A C atom (in C6H17HfN2Se; bonded to 3 H and N; one of 2 alike) of the adsorbed product of the step O-Hf(NEtMe)3* + H2Se → O-Hf(NEtMe)2(SeH)* + HNEtMe (earlier: Hf(NEtMe)4 binds at O-H and loses NEtMe as HNEtMe) on OH-terminated α-cristobalite SiO₂(101) bearing 4.9 single Si–OH groups per square nanometer (surface coverage 0.61 nm⁻²) was studied in r2SCAN+rVV10 (remark: the product may have lower forms), where its minimum bond distance r_min(C–H) equals 1.09 angstrom, its longest C–H bond length equals 1.10 angstrom, its bonded C–N distance equals 1.45 angstrom and its height above the topmost non-hydrogen atom of the adsorbate-free surface equals 4.0 angstrom.